formula; symmetry; system; method; remark; result
RuTiO4; Cmmm, No. 65; (010) slab, 13.3 Å thin film; WC; -; "D(E) averaged from about 0.2 eV below to about 0.2 eV above E_F 0.587 states/eV per atom; spin polarization near E_F -16.00 %; largest on-site spin moment 0.846 Bohr magnetons"
Cu2Sb-type Fe2As; -; (100) slab, 5.5 Å thin film; LDA; -; "D(E) averaged from about 0.2 eV below to about 0.2 eV above E_F 0.981 states/eV per atom; spin polarization near E_F -32.31 %; largest on-site spin moment 2.599 Bohr magnetons"
PdSe; P6_3/mmc, No. 194; (10-10) slab, 6.6 Å thin film; LDA; -; D(E) averaged from about 0.2 eV below to about 0.2 eV above E_F 0.497 states/eV per atom
hcp Ag; -; (0001) slab, 9.6 Å thin film; PW91; -; D(E) averaged from about 0.2 eV below to about 0.2 eV above E_F 0.299 states/eV per atom
NaCoOTe; R3m, No. 160; (11-20) slab, 6.5 Å thin film; r²SCAN; doubtful: the cells may differ in a second way, such as a distortion that only some of them made, so their differences needn't come from the stated change; "D(E) averaged from about 0.2 eV below to about 0.2 eV above E_F 0.284 states/eV per atom; spin polarization near E_F -21.32 %; largest on-site spin moment 2.289 Bohr magnetons"
CaNi2Ge2; I4/mmm, No. 139; (100) slab, 8.1 Å thin film; PBEsol; -; D(E) averaged from about 0.2 eV below to about 0.2 eV above E_F 0.572 states/eV per atom
tetragonal LaC2; I4/mmm, No. 139; (110) slab, 13.8 Å thin film; PBEsol; -; D(E) averaged from about 0.2 eV below to about 0.2 eV above E_F 0.310 states/eV per atom
TaMoN; P4/nmm; (100) surface, 7.7 Å film; WC; -; D(E) averaged from about 0.2 eV below to about 0.2 eV above E_F 0.667 states/eV per atom
NiAs-type VP; P6_3/mmc, No. 194; -; PBEsol; -; "D(E) averaged from about 0.2 eV below to about 0.2 eV above E_F 0.606 states/eV per atom; mean Fermi velocity ⟨v_F⟩ 2.579 10⁵ m/s"
Co2Pd; P-3m1, No. 164; (11-20) slab, 3.9 Å thin film; r²SCAN; -; "D(E) averaged from about 0.2 eV below to about 0.2 eV above E_F 0.946 states/eV per atom; spin polarization near E_F -71.60 %; largest on-site spin moment 2.122 Bohr magnetons"
Au; -; (111)-cut slab, ~12 Å thick; PBEsol; -; D(E) averaged from about 0.2 eV below to about 0.2 eV above E_F 0.307 states/eV per atom
NiAl2; Immm, No. 71; (001) slab, 8.0 Å thin film; PBEsol; -; D(E) averaged from about 0.2 eV below to about 0.2 eV above E_F 0.521 states/eV per atom
NbMnP; Pnma, No. 62; (010) slab, 3.6 Å thin film; r²SCAN; -; "D(E) averaged from about 0.2 eV below to about 0.2 eV above E_F 0.659 states/eV per atom; spin polarization near E_F -17.83 %; largest on-site spin moment 2.765 Bohr magnetons"
FeB-type HfSi; -; (100) slab, 13.7 Å thin film; r²SCAN; -; D(E) averaged from about 0.2 eV below to about 0.2 eV above E_F 0.409 states/eV per atom
WSi2; -; (110) film, about 9 Å thick, with Ta for the outermost W; PBE; -; D(E) averaged from about 0.2 eV below to about 0.2 eV above E_F 0.659 states/eV per atom
ZrB12; Fm-3m, No. 225; (001) slab, 3.7 Å thin film; PBEsol; -; D(E) averaged from about 0.2 eV below to about 0.2 eV above E_F 0.442 states/eV per atom
Si4C3Ge; Cm, No. 8; (010) slab, 4.8 Å thin film; PBEsol; -; D(E) averaged from about 0.2 eV below to about 0.2 eV above E_F 0.313 states/eV per atom
NbW2Mo; Imm2, No. 44; -; PBEsol; -; "D(E) averaged from about 0.2 eV below to about 0.2 eV above E_F 0.424 states/eV per atom; mean Fermi velocity ⟨v_F⟩ 7.519 10⁵ m/s"
Mg3Ru2; P4_132, No. 213; (001) slab, 3.4 Å thin film; PBE; -; D(E) averaged from about 0.2 eV below to about 0.2 eV above E_F 1.045 states/eV per atom
NiCu6; C2/m, No. 12; -; r²SCAN; -; D(E) averaged from about 0.2 eV below to about 0.2 eV above E_F 0.399 states/eV per atom
YAuSn; -; (10-10)-cut slab, approx. thickness 8 Å, Al instead of the outermost Sn; PBE; -; D(E) averaged from about 0.2 eV below to about 0.2 eV above E_F 0.549 states/eV per atom
GeSb2Te4; R-3m; (10-11) surface, 7.3 Å film; PBEsol; -; D(E) averaged from about 0.2 eV below to about 0.2 eV above E_F 0.512 states/eV per atom
HfSnS3Se; Cm; sheet, 2 layers; LDA; -; D(E) averaged from about 0.2 eV below to about 0.2 eV above E_F 0.145 states/eV per atom
face-centered cubic Sn; -; (111) slab, 8.2 Å thin film; r²SCAN; -; D(E) averaged from about 0.2 eV below to about 0.2 eV above E_F 0.435 states/eV per atom
rutile VO2; P42/mnm; (001) surface, 7.0 Å film; PBEsol; -; "D(E) averaged from about 0.2 eV below to about 0.2 eV above E_F 0.472 states/eV per atom; spin polarization near E_F 81.22 %; largest on-site spin moment 0.916 Bohr magnetons"
C49-TiSi2; -; -; optB88-vdW; -; D(E) averaged from about 0.2 eV below to about 0.2 eV above E_F 0.256 states/eV per atom
Fe3Sn; -; (0001)-cut slab, ~8 Å thick; optB88-vdW; -; "D(E) averaged from about 0.2 eV below to about 0.2 eV above E_F 0.727 states/eV per atom; spin polarization near E_F -27.65 %; largest on-site spin moment 2.443 Bohr magnetons"
fluorite-type NiSi2; -; -; revPBE; -; "D(E) averaged from about 0.2 eV below to about 0.2 eV above E_F 0.302 states/eV per atom; mean Fermi velocity ⟨v_F⟩ 6.927 10⁵ m/s"
ordered W0.5Mo0.5Te2; Pmn2_1, No. 31; free-standing 2D crystal, 2 ML; r²SCAN+SOC; -; D(E) averaged from about 0.2 eV below to about 0.2 eV above E_F 0.176 states/eV per atom
W2CoB2; Immm; (100) surface, 4.7 Å film; RPBE; -; D(E) averaged from about 0.2 eV below to about 0.2 eV above E_F 0.826 states/eV per atom
TaB; -; (001)-cut slab, ~8 Å thick; RPBE; -; D(E) averaged from about 0.2 eV below to about 0.2 eV above E_F 0.243 states/eV per atom
Co2PBr; P-6m2; (11-20) surface, 6.4 Å film; PBEsol; -; D(E) averaged from about 0.2 eV below to about 0.2 eV above E_F 0.930 states/eV per atom